1. amorphous-phase InGaZnO₄, Zn atom (bonded to 4 O; 3.56 Å from the defect) at an O vacancy holding two H (charge 0; as two H on metals; the missing O was bonded to 1 In and 2 Ga; nearest metals Ga at 2.0 Å, Ga at 2.0 Å, In at 2.4 Å, Zn at 2.9 Å and Zn at 3.0 Å): r²SCAN (remark: not checked against measurements; a learned potential made the glass; with the core hole its sign may differ) initial-state Zn 1s binding-energy shift (relative to its element's mean in the defect-free film) 0.21 eV, initial-state Zn 1s binding-energy shift (relative to the same atom without the defect) 0.12 eV